## fluorite-type PtSn2 (311), 5.8 Å slab
LDA results
density of states within about 0.2 eV of the Fermi level: 0.438 states/eV per atom

## ScTiNi4Al2 [P4/mmm, #123], substitutional tantalum on the titanium site, substitution level 1/4
BEEF-vdW results
density of states within about 0.4 eV of the Fermi level: 0.698 states/eV per atom

## LaSnSbO6 (11-20) [P312, #149], 8.0 Å slab
PBEsol results
surface energy: 1.30 J/m²

## VAl5, (10-10)-cut slab, ~13 Å thick ({11-20} of the parent hexagonal lattice), outermost Al replaced by Tl
PBEsol results
calculated band gap: 0.00 eV